Simulation summary

optB88-vdW//rev-vdW-DF2 predicts that CH₂CCHNCH₂* on Al/Cu-terminated θ-CuAl₂(101) (remark: the same calculation in rev-vdW-DF2 missed its lab check on binding energies) has a Gibbs free energy change on adsorption (harmonic) at 200 °C and 10 Pa of -1.23 eV, a Gibbs free energy change on adsorption (harmonic) at 300 °C and 10 Pa of -0.91 eV and a Gibbs free energy change on adsorption (harmonic) at 400 °C and 10 Pa of -0.60 eV.

RPBE//rev-vdW-DF2 gives Hacac adsorbed on Al/Cu-terminated η2-CuAl(001) (axes b < c < a) (Hacac: acetylacetone (enol)) (remark: the same calculation in rev-vdW-DF2 missed its lab check on binding energies) a Gibbs free energy change on adsorption (harmonic) at 200 °C and 10 Pa of 0.47 eV, a Gibbs free energy change on adsorption (harmonic) at 300 °C and 10 Pa of 0.78 eV and a Gibbs free energy change on adsorption (harmonic) at 400 °C and 10 Pa of 1.09 eV.

RPBE//rev-vdW-DF2 predicts that NiCp(NO) adsorbed on Al-terminated NiAl(100) (remark: the same calculation in rev-vdW-DF2 missed its lab check on binding energies; an adsorbate's ring lies on the surface, and has nearly left its metal) has a Gibbs free energy change on adsorption (harmonic) at 200 °C and 10 Pa of -0.80 eV, a Gibbs free energy change on adsorption (harmonic) at 300 °C and 10 Pa of -0.51 eV and a Gibbs free energy change on adsorption (harmonic) at 400 °C and 10 Pa of -0.23 eV.